Computed values

HSE12s run on PbLaO2Br (space group I4mm, No. 107) finished: calculated min. direct gap = 4.251 eV
DFT-HSE06 run on Cs2Ga2BrCl5 (space group P1, No. 1) finished: calculated min. direct gap = 4.795 eV
vdW-DF-cx run on BaSnS3 (space group C2/m, No. 12) finished: calculated min. direct gap = 0.505 eV
DFT (LDA) run on Pt2IBr3 (space group P1), -3% biaxial strain in the (001) plane, other dimensions held finished: calculated min. direct gap = 1.205 eV